Simulation summary

DFT-r2SCAN predicts that RbNaZn3O4 (Cm) has a nearest neighbours (Zn–O) of 1.90 Å, a nearest neighbours (Na–O) of 2.19 Å and a nearest neighbours (Rb–O) of 2.84 Å.
r2SCAN+U predicts that In2GaVO6 (R3) has a nearest neighbours (Ga–O) of 1.95 Å, a nearest neighbours (V–O) of 1.99 Å and a nearest neighbours (In–O) of 2.11 Å.
DFT-r2SCAN predicts that beta-niobyl phosphate (P2_1/c) has a nearest neighbours (P–O) of 1.52 Å and a nearest neighbours (Nb–O) of 1.88 Å.
DFT-r2SCAN gives CrGa2 (P4/mmm) a nearest neighbours (Cr–Ga) of 2.57 Å.
r2SCAN+rVV10 gives CsI2 (C2/m) a nearest neighbours (I–I) of 2.90 Å and a nearest neighbours (Cs–I) of 3.78 Å.
DFT-r2SCAN predicts that ScMnCoP2 (I-4m2) has a nearest neighbours (Co–P) of 2.18 Å, a nearest neighbours (Mn–P) of 2.18 Å and a nearest neighbours (Sc–P) of 2.89 Å.
r2SCAN+rVV10 predicts that C30H18N4O6 (P1) has a nearest neighbours (C–H) of 1.08 Å, a nearest neighbours (O–N) of 1.23 Å, a nearest neighbours (C–N) of 1.33 Å, a nearest neighbours (C–O) of 1.35 Å and a nearest neighbours (C–C) of 1.37 Å.
DFT-r2SCAN gives Nb2CrFe (P4/mmm) a nearest neighbours (Nb–Cr) of 2.67 Å and a nearest neighbours (Nb–Fe) of 2.67 Å.
DFT-r2SCAN gives CaRu2Sb3 (Cmcm) a nearest neighbours (Ru–Sb) of 2.61 Å and a nearest neighbours (Ca–Sb) of 3.13 Å.
DFT-r2SCAN gives CuPtO4 (I4_1md) a nearest neighbours (Cu–O) of 1.92 Å and a nearest neighbours (Pt–O) of 1.94 Å.
r2SCAN+U gives Cs3UCl6 (P2_1/c) a nearest neighbours (U–Cl) of 2.77 Å and a nearest neighbours (Cs–Cl) of 3.39 Å.
DFT-r2SCAN gives Rh5Ir (Amm2) a nearest neighbours (Rh–Ir) of 2.68 Å and a nearest neighbours (Rh–Rh) of 2.68 Å.